Ru8SrO20 (space group P-42_1m, No. 113) | DFT (r2SCAN) | formation energy -1.19 eV/atom
Nb16CsSi4Te16 (space group I4/m, No. 87) | r2SCAN+rVV10 | magnetic moment 0.00 μB/atom
Cs2HfO3 (space group Cmcm) | r2SCAN+rVV10 | bulk modulus 35 GPa
Zn7Hg7CuGdSe8S8 (space group Cm, No. 8) | r2SCANh | largest atomic moment 6.99 μB | magnetisation 0.10 T